Simulation summary

[r²SCAN+rVV10] niobium(IV) selenide (P6_3/mmc): average Bader charge of Nb = 1.56 e, average Bader charge of Se = -0.78 e
[r2SCAN] In5 La1 Pd1 (P4/mmm): average Bader charge of La = 1.25 e, average Bader charge of Pd = -0.88 e, average Bader charge of In = -0.07 e
[r²SCAN+rVV10] Pa1 Se6 Tl3 V2 (C2/m): average Bader charge of Tl = 0.55 e, average Bader charge of Pa = 2.11 e, average Bader charge of V = 1.25 e, average Bader charge of Se = -1.04 e
[r2SCAN] Ag1 Cr2 Mg1 O8 (C2/m): average Bader charge of Ag = 1.15 e, average Bader charge of Mg = 1.78 e, average Bader charge of Cr = 2.20 e, average Bader charge of O = -0.92 e